DFT results

- Fe₃Co₄Ge₂ (P-3m1): r²SCAN V/N 11.6 Å³ per atom
- SrNb2O6 (Pbcn), (310) surface: r²SCAN γ_surf 1.00 J m⁻²
- diamond (carbon): r2SCAN+rVV10 modulus of rigidity 550 GPa, Young's modulus E 1175 GPa [measured: shear modulus = 535.7 GPa (diamond, 298 K, isotropic average), Young's modulus = 1100 GPa (diamond, bulk)]
- Fe2P-type Pt₂Ge: r²SCAN density ρ 16.55 g cm⁻³, energy relative to the most stable decomposition products 69 meV/atom, energy of cohesion 5.44 eV per atom, density of states at the Fermi level 0.19 per eV per atom
- triclinic CaGe₂O₅, temperature: 300, grain: 20: GGA-PBEsol maximum directional κ_lat at T = 300 K from the phonon BTE with PBEsol force constants 7.55 W/(m·K), directionally averaged isotopically pure lattice thermal conductivity κ_lat at 300 K from the Boltzmann transport equation with the PBEsol functional 6.41 W/(m·K), relative contribution of four-phonon processes to the scattering of heat-carrying modes at 300 K, from the Boltzmann transport equation with the PBEsol functional 6.7 %, PBEsol BTE phonon MFP at 50% thermal conductivity accumulation at 300 K 23.9 nm, phonon thermal conductivity in the a direction at 300 K from the BTE with PBEsol force constants 6.00 W/(m·K), PBEsol phonon thermal conductivity in the b direction at 300 K from Boltzmann transport theory 6.15 W/(m·K)
- Fe₅Ir₇ (Cmmm): r²SCAN density ρ 16.78 g cm⁻³, energy relative to the most stable decomposition products 112 meV/atom, energy of cohesion 6.16 eV per atom, density of states at the Fermi level 0.71 per eV per atom
- MgCd2ZnTe4 (I-4): r2SCAN+rVV10, quasi-harmonic to first order thermal expansion coefficient along the c axis at 300 K calculated with r2SCAN 6.2 10⁻⁶/K
- ScTi₃N₄ (R-3m), gap: HSE06, wavelength: 193, period: 100, width: 30, height: 150: PBEsol, with independent particles 193 nm refractive index (RI) of the film 2.25, film extinction coefficient at 193 nm 2.06
- (120) HgCd₄Te₅ surface (I-4): r2SCAN+rVV10 γ_surf 0.35 J m⁻²
- ScGaO₃ (C2/m), temperature: 300: r²SCAN lattice thermal conductivity along the most conductive direction at 300 K (BTE, r2SCAN) 32.86 W/(m·K), isotopically pure average lattice thermal conductivity at 300 K (r2SCAN, BTE) 22.68 W/(m·K), four-phonon contribution to the total scattering rate of heat-carrying phonons at 300 K (BTE, r2SCAN) 3.7 %, phonon mean free path at 50% cumulative lattice thermal conductivity at 300 K (BTE, r2SCAN) 68.6 nm, lattice thermal conductivity κa at 300 K from r2SCAN BTE calculations 16.16 W/(m·K), lattice thermal conductivity along the b axis at 300 K (BTE, r2SCAN) 32.86 W/(m·K)
- AsSe2 (C2): r2SCAN+rVV10 density ρ 4.86 g cm⁻³, energy relative to the most stable decomposition products 15 meV/atom, energy of cohesion 2.91 eV per atom
- Sc₆AsSe₅ (C2/m): isotropic Eliashberg theory in r2SCAN superconducting critical temperature Tc from the isotropic Eliashberg equations 0.4 K
- (111) La₂ZnPdO₆ surface (P2₁/c): r²SCAN γ_surf 1.33 J m⁻²
- strontium thioindate (Fddd): r2SCANh calculated bandgap 3.29 eV
- SmAuGa (Pnma): r²SCAN density ρ 10.79 g cm⁻³, energy relative to the most stable decomposition products 22 meV/atom, density of states at the Fermi level 0.48 per eV per atom
- MgAl₂SiN₄ (I-42m): r²SCAN density ρ 3.21 g cm⁻³, energy relative to the most stable decomposition products 43 meV/atom, energy of cohesion 5.55 eV per atom
- cubic perovskite BaNbO₃: r²SCAN electron–phonon coupling constant times mean square phonon energy (r2SCAN, including any spin–orbit correction) 474 meV², Allen–Dynes logarithmic average frequency 38.2 meV
- Sc₄GeTe₃ (Cmmm): r²SCAN density ρ 5.39 g cm⁻³, energy relative to the most stable decomposition products 15 meV/atom, energy of cohesion 4.62 eV per atom, density of states at the Fermi level 0.49 per eV per atom
- Sc₄NCl₅ (C2/m): r2SCAN, with a whole hole N K-edge XANES first-peak cross section (full core hole) 1.992 Mb, energy of the first absorption maximum at the nitrogen K edge in the full-core-hole (FCH) approximation 398.57 eV, N K-edge E0 (first inflection, FCH) 398.1 eV, N K-edge XAS energy at maximum intensity, E_max (FCH) 400.7 eV
- body-centered cubic vanadium metal: r2SCAN+rVV10, with independent particles film extinction coefficient at 365 nm 3.53, 365 nm refractive index (RI) of the film 4.18
- TlInTe (P21/c): r2SCAN+rVV10 density ρ 7.90 g cm⁻³, energy relative to the most stable decomposition products 24 meV/atom, energy of cohesion 2.80 eV per atom, density of states at the Fermi level 0.02 per eV per atom
- Mg₂VN₃ (Cmc2₁): G₀W₀@r2SCAN calculated lowest direct G₀W₀ quasiparticle gap including SOC 3.71 eV, smallest vertical gap minus band gap by single-shot GW including spin-orbit effects 0.36 eV
- ErNiRh₂B (P4/mmm): r²SCAN V/N 13.6 Å³ per atom
- RbBa₂Bi₂O₇ (I4/mmm): r²SCAN modulus of rigidity 54 GPa, Young's modulus E 137 GPa